Calculated properties

Task: estimate the r2SCAN+rVV10 result for the reaction Si-O + HF → Si-F + H-O of one molecule with one Si-O bond in low-k organosilicate glass (SiCOH) with a 1:3 CH3:Si ratio (Si$_{30}$C$_{10}$O$_{55}$H$_{30}$ supercell) (one scissile bond of 1.63 Å selected for a low-lying transition state, with 4 O around the target Si and 2 Si around the leaving O, whose other bond is at 127° to it) (remark: not checked against measurements; the glass is a bond-switching model).
Answer: reactant complex energy with respect to the isolated molecule and the empty glass -0.55 eV

Q: What does r2SCAN with semicore states give for an O atom (bonded to 2 Ga and 1 Zn at 1.84 to 2.00 Å) in a-Ga-Zn-O (cation ratio Ga:Zn = 1:1) (pristine, quenched model 1) (remark: such values missed their lab check; a learned potential made the glass)?
A: The electric quadrupole coupling constant C_Q of the O-17 nucleus is 5.75 MHz.

Q: What does r²SCAN give for a Zn atom (bonded to 4 O; 4.00 Å from the defect) at interstitial H (charge -1; as H on metal; nearest metals Zn at 1.6 Å, In at 2.0 Å, Zn at 3.2 Å, Zn at 3.3 Å and In at 3.7 Å) in low-density amorphous InGaZnO$_{4}$ (5.53 g/cm³) (remark: not checked against measurements; a learned potential made the glass; usually not the lowest form at this charge; without the cell's charged background, about 0.2 eV higher per unit of positive charge; with the core hole its sign may differ)?
A: The initial-state contribution to the Zn 1s binding energy shift from the average over Zn atoms in the defect-free film is 0.17 eV and the initial-state Zn 1s core-level binding energy shift relative to the same atom in the defect-free structure is -0.09 eV.

Task: estimate the PBEsol ΔSCF on r2SCAN+rVV10 geometries result for a surface Ti atom (bonded to 5 N, and to Cl of the adsorbate; 0.1 Å below the adsorbate-free surface's top heavy atom; one of 3 alike) beside reacted SiHCl3 (split into Cl2HSi (on Ti) and Cl (on Ti)) on pristine TiN(100) (areal coverage of 0.86 per square nanometer) (remark: its lab check passed, but had no case like this; its calibration, in a metal, may not carry over; other products may be lower).
Answer: Ti 2p3/2 BE (vs. E$_{F}$, one-point calibration to experiment) 454.95 eV

Q: What does r2SCAN+rVV10 give for the etch step (*CH2)(*O)2SiF + H(g) → (*O)2SiHF + *CH2• (H• breaking the Si-C back bond, from the Si side; CH2 in place of one of the site's O neighbours) on hydroxylated low-cristobalite SiO$_{2}$(101) with 4.9 non-geminal silanols per nm² (1.63 nm² slab cell)?
A: The zero-point vibrational energy correction to the barrier from the adsorbed state is 0.13 eV, the ΔZPE of the transition state relative to the separated reactants is 0.15 eV, the change in zero-point energy on adsorption, before reaction is 0.02 eV and the zero-point contribution to the reaction energy, referenced to the separated reactants and taken to the product is 0.17 eV.

Task: estimate the RPBE ΔSCF on r2SCAN+rVV10 geometries result for a Cl atom (bonded to 3 Mo of the surface) of the adsorbed product of the step BCl3 → BCl2* + Cl* on clean (110) surface of molybdenum (areal coverage of 0.89 per square nanometer) (remark: its lab check passed, but had no case like this; the product may have lower forms).
Answer: Cl 2p3/2 BE (vs. E$_{F}$, one-point calibration to experiment) 199.44 eV

Task: estimate the PBEsol on HSE06 geometries result for Zn on In's site next to interstitial H in bixbyite In2O3 in Ia-3 (charge +1, spin 1/2, on the In site with 6 O at a mean 2.19 Å, about C1 symmetry, nucleus: In with 6 O at 2.13 to 2.29 Å, 4.79 Å from the atom with the most spin) (remark: the sign means little, as η is near 1).
Answer: ¹¹⁵In nuclear quadrupole coupling constant -94.1 MHz

Task: estimate the a collision-limit estimate on CCSD(T)//PBE0-D3(BJ) result for the gas-phase reaction WO2(NEt2)2 → WO2(NEt2) + NEt2 (remark: not checked against measurements).
Answer: log10(k∞,max/s⁻¹) at 200 °C -20.2, log10(k∞,max/s⁻¹) at 300 °C -13.0 and log10(k∞,max/s⁻¹) at 400 °C -8.0

Task: estimate the transition-state theory with Eckart tunneling on PBE0-D3(BJ)//ωB97X-D3(BJ) result for the ligand redistribution BCl$_{3}$(g) + Al(CH$_{3}$)$_{3}$(g) → BCl$_{2}$CH$_{3}$(g) + Al(CH$_{3}$)$_{2}$Cl(g) (remark: not checked against measurements; overstated, as the saddle lies below the reactants).
Answer: log10 k$_{HPL}$ at 100 °C (k in cm³/molecule/s) -14.7, log10 k$_{HPL}$ at 200 °C (k in cm³/molecule/s) -14.6, log10 k$_{HPL}$ at 300 °C (k in cm³/molecule/s) -14.5 and log10 k$_{HPL}$ at 400 °C (k in cm³/molecule/s) -14.4

Q: What does r²SCAN give for an O atom (neighbours Ga at 1.85 Å (which has 4 O), Ga at 1.86 Å (5 O), Zn at 2.05 Å (4 O); H at 2.14 Å; 2.14 Å from the defect) at interstitial H (charge 0; as H on metal; nearest metals Zn at 1.8 Å, Ga at 2.7 Å, Zn at 2.9 Å, In at 2.9 Å and In at 3.2 Å) in a-In–Ga–Zn–O with cation ratio In:Ga:Zn = 1:1:2 (remark: a learned potential made the glass; the structure isn't a minimum in HSE06; this form is never the stable one in HSE06)?
A: The s-channel spin population in the atom's projector augmented-wave sphere is 0.006 electrons and the α minus β p-electron population in the atom's PAW sphere is 0.071 electrons.

Task: estimate the PBE0-D3(BJ)//ωB97X-D3(BJ) result for the vapor-phase exchange reaction of GaF$_{3}$ with SiH$_{3}$N(CH$_{3}$)$_{2}$ yielding Ga(N(CH$_{3}$)$_{2}$)F$_{2}$ and SiH$_{3}$F (remark: not checked against measurements).
Answer: reaction enthalpy ΔH$_{r}$ (298 K) -54.3 kJ/mol

Q: What does LAK + Boltzmann transport with a constant mean free path give for La$_{2}$Zn$_{3}$Ge$_{6}$ in Cmcm, #63 (r2SCAN-optimized geometry with lattice parameters c < a < b) (remark: not checked against measurements)?
A: The transverse ordinary magnetoresistance Δρ/ρ$_{0}$ (three-axis mean, B × mean free path = 100 T·nm) is 5.7 %, the transverse ordinary magnetoresistance Δρ/ρ$_{0}$ (three-axis mean, B × mean free path = 1000 T·nm) is 120 %, the orbital magnetoresistance with field parallel to current (average of three axes, B times mean free path = 100 T nm) is 2.2 % and the orbital magnetoresistance with field parallel to current (average of three axes, B times mean free path = 1000 T nm) is 22 %.

Q: What does B3LYP-D4/C-PCM with 12 explicit outer waters give for [Cu(C$_{5}$H$_{7}$O$_{2}$)(H$_{2}$O)] in water (T-shaped, singlet, ligand bound by 2 carbonyl O; ligand, in any protonation state: acetylacetonate)?
A: The mean bond length from Cu to the ligand's carbonyl O is 2.033 Å, the Cu–water bond distance (avg.) is 1.954 angstrom, the number of hydrogen bonds donated to outer-sphere water molecules is 2 and the count of accepted hydrogen bonds from outer-sphere water is 5.

Task: estimate the r2SCAN + defect scattering theory result for Al-site Ni in zirconium trialuminide in I4/mmm, #139 (4c sublattice of Al, Strukturbericht D0_23) (remark: not checked against measurements; may not be converged with the cell's size).
Answer: orientationally averaged specific residual resistivity (dilute limit) 13.7 μΩ cm per at.%, dρ_0,a/dc (c → 0) 9.53 μΩ cm per at.% and residual resistivity increase per at.% of defects along [001], dilute limit 22.2 μΩ cm per at.%

Q: What does harmonic transition-state theory on rev-vdW-DF2 give for the reaction Co(CO)(NO)* → Co(CO)* + NO* on Co(0001) (remark: this method missed its lab check on barriers; a ligand is bound by another atom than usual)?
A: The 200 °C forward rate constant, log10(k/s⁻¹) is 9.1, the 300 °C forward rate constant, log10(k/s⁻¹) is 9.8 and the 400 °C forward rate constant, log10(k/s⁻¹) is 10.4.

Task: estimate the PBE0-D3(BJ)//ωB97X-D3(BJ) result for gaseous NiCl2(NH3) (name: amminedichloronickel) (remark: not checked against measurements; a ground state's spin is unsure).
Answer: adiabatic ionization energy 9.70 eV